Relaxed structures from a DFT study of gaseous LaPhCl2; name: dichloro(phenyl)lanthanum

They can include metastable forms and fragments. An ion may have rearranged or come apart. Learned potentials proposed many of the starting structures.

The neutral form of LaPhCl2 (6 C, 2 Cl, 5 H and 1 La atoms, singlet), relaxed in ωB97X-D3(BJ):
14
pbc="F F F"
La -1.037 0.78 2.64
C 0.714 1.1 -0.635
C 1.024 0.325 -1.751
C 0.576 -1.002 -1.844
C -0.183 -1.551 -0.816
C -0.477 -0.746 0.295
C -0.05 0.581 0.427
H 1.08 2.132 -0.593
H 1.624 0.749 -2.562
H 0.824 -1.603 -2.724
H -0.539 -2.583 -0.876
H -1.091 -1.244 1.087
Cl 0.721 0.806 4.566
Cl -3.186 2.257 2.787

The cation of LaPhCl2 (6 C, 2 Cl, 5 H and 1 La atoms, charge +1, doublet), relaxed in ωB97X-D3(BJ):
14
pbc="F F F"
La -1.038 0.97 1.399
C 1.605 0.777 0.004
C 0.664 0.784 -1.045
C -0.262 -0.268 -1.167
C -0.247 -1.352 -0.273
C 0.69 -1.383 0.783
C 1.557 -0.309 0.866
H 2.335 1.586 0.115
H 0.639 1.619 -1.751
H -1.001 -0.243 -1.973
H -0.971 -2.164 -0.379
H 0.71 -2.217 1.493
Cl -1.839 2.94 0.006
Cl -2.842 -0.74 1.921

The anion of LaPhCl2 (6 C, 2 Cl, 5 H and 1 La atoms, charge -1, doublet), relaxed in ωB97X-D3(BJ):
14
pbc="F F F"
La -0.487 1.481 2.794
C 0.233 1.062 -0.67
C 0.514 0.393 -1.868
C 0.586 -1.004 -1.886
C 0.376 -1.714 -0.701
C 0.096 -1.023 0.486
C 0.014 0.385 0.549
H 0.181 2.16 -0.7
H 0.676 0.96 -2.792
H 0.803 -1.535 -2.819
H 0.428 -2.809 -0.702
H -0.069 -1.619 1.396
Cl -1.376 -0.417 4.461
Cl -1.973 3.68 2.454

The neutral form of LaPhCl (6 C, 1 Cl, 5 H and 1 La atoms, doublet), relaxed in ωB97X-D3(BJ):
13
pbc="F F F"
La 1.561 2.603 -1.152
C -1.004 0.561 0.535
C -1.323 -0.759 0.844
C -0.478 -1.807 0.444
C 0.687 -1.527 -0.262
C 0.987 -0.189 -0.56
C 0.167 0.882 -0.18
H -1.682 1.359 0.857
H -2.238 -0.987 1.4
H -0.737 -2.841 0.688
H 1.354 -2.336 -0.576
H 1.931 -0.021 -1.125
Cl 0.775 5.062 -0.913

The cation of LaPhCl (6 C, 1 Cl, 5 H and 1 La atoms, charge +1, singlet), relaxed in ωB97X-D3(BJ):
13
pbc="F F F"
La 1.771 2.583 -0.625
C -0.768 0.604 1.023
C -1.221 -0.712 1.029
C -0.574 -1.696 0.262
C 0.531 -1.371 -0.517
C 0.973 -0.04 -0.507
C 0.351 0.962 0.248
H -1.293 1.355 1.62
H -2.091 -0.986 1.631
H -0.943 -2.725 0.276
H 1.036 -2.131 -1.118
H 1.861 0.165 -1.158
Cl 0.368 3.992 -2.165

The anion of LaPhCl (6 C, 1 Cl, 5 H and 1 La atoms, charge -1, singlet), relaxed in ωB97X-D3(BJ):
13
pbc="F F F"
La 1.726 2.818 -1.242
C -0.805 1.021 0.411
C -1.575 -0.02 0.944
C -1.162 -1.345 0.782
C 0.018 -1.608 0.08
C 0.77 -0.551 -0.446
C 0.397 0.807 -0.303
H -1.171 2.048 0.566
H -2.5 0.202 1.489
H -1.756 -2.167 1.197
H 0.353 -2.643 -0.058
H 1.691 -0.805 -0.99
Cl 4.015 2.244 -2.431
